- MnGaGe(100) surface [P4/nmm], film thickness 3.9 Å: SevenNet-l3i5 (machine-learned potential) γ_surf 0.87 J/m^2